Zr2Ni3Ir (R-3m) by r²SCAN+rVV10 (remark: doubtful: it includes the strain energy of another functional's geometry) -> formation enthalpy -0.57 eV/atom
orthorhombic Fe₅CoPt₄ (Pmmm, #47) by r²SCAN+rVV10 (remark: doubtful: it includes the strain energy of another functional's geometry) -> formation enthalpy -0.26 eV/atom
Hf3Ta3W2C8 (P2/m) by rev-vdW-DF2 (remark: doubtful: it includes the strain energy of another functional's geometry) -> formation enthalpy -0.64 eV/atom
rhombohedral Zr₃Nb₃Au₂ (R32, #155) by OFR2 -> formation enthalpy -0.27 eV/atom
GeSe2 (P41212) by vdW-DF-cx (remark: doubtful: it includes the strain energy of another functional's geometry) -> formation enthalpy -0.13 eV/atom; vs experiment: GeSe2 (phase not stated): formation enthalpy = -0.32198 eV/atom (298.15 K)
NiCu2Al (I-4m2) by LDA -> formation enthalpy -0.31 eV/atom
tetragonal Mg₂LaPd₂ (I4/mmm, #139) by rVV10 (remark: doubtful: it includes the strain energy of another functional's geometry) -> formation enthalpy -0.66 eV/atom
monoclinic FeCoNi₃ (Cm, #8) by r²SCAN+rVV10 -> formation enthalpy -0.06 eV/atom